First-principles data

[r2SCAN+rVV10] orthorhombic BiHg2Rb2 in Immm, #71: avg. Bader charge (Rb) = 0.73 e, avg. Bader charge (Hg) = -0.38 e, avg. Bader charge (Bi) = -0.71 e
[r2SCAN+rVV10] K2CeBr2Cl4 in C2/m: avg. Bader charge (K) = 0.88 e, avg. Bader charge (Ce) = 2.13 e, avg. Bader charge (Br) = -0.61 e, avg. Bader charge (Cl) = -0.67 e
[r2SCAN] monoclinic Ir7P4Sc3 in C2/m, #12: avg. Bader charge (Sc) = 1.67 e, avg. Bader charge (Ir) = -0.61 e, avg. Bader charge (P) = -0.19 e
[r2SCAN] brownmillerite Al2Ca2O5: avg. Bader charge (Ca) = 1.58 e, avg. Bader charge (Al) = 2.57 e, avg. Bader charge (O) = -1.66 e
[r2SCAN] monoclinic AlF6LiNa2 in P21/c, #14: avg. Bader charge (Na) = 0.91 e, avg. Bader charge (Li) = 0.92 e, avg. Bader charge (Al) = 2.63 e, avg. Bader charge (F) = -0.90 e
[r2SCAN+rVV10] Li2(N2H4)(BH4)2 in P212121: avg. Bader charge (Li) = 0.90 e, avg. Bader charge (B) = 1.78 e, avg. Bader charge (N) = -0.83 e, avg. Bader charge (H) = -0.31 e
[r2SCAN+rVV10] BaSr2Cu in Cmcm: avg. Bader charge (Ba) = 0.67 e, avg. Bader charge (Sr) = 0.68 e, avg. Bader charge (Cu) = -2.04 e
[r2SCAN] Ba2MgZn3Si4 in P-4m2: avg. Bader charge (Ba) = 1.21 e, avg. Bader charge (Mg) = 1.54 e, avg. Bader charge (Zn) = 0.00 e, avg. Bader charge (Si) = -0.99 e
[r2SCAN] Zr6Co5Cu in Immm: avg. Bader charge (Zr) = 1.34 e, avg. Bader charge (Co) = -1.37 e, avg. Bader charge (Cu) = -1.23 e
[r2SCAN] LiZn2InS4 in I-42m: avg. Bader charge (Li) = 0.88 e, avg. Bader charge (Zn) = 0.97 e, avg. Bader charge (In) = 1.35 e, avg. Bader charge (S) = -1.04 e
[r2SCAN+rVV10] monoclinic C18H14N8 in P21/c, #14: avg. Bader charge (C) = 0.36 e, avg. Bader charge (H) = 0.31 e, avg. Bader charge (N) = -1.34 e
[r2SCAN+rVV10] hexagonal Bi2Ge2Te5 in P-3m1: avg. Bader charge (Bi) = 0.71 e, avg. Bader charge (Ge) = 0.36 e, avg. Bader charge (Te) = -0.43 e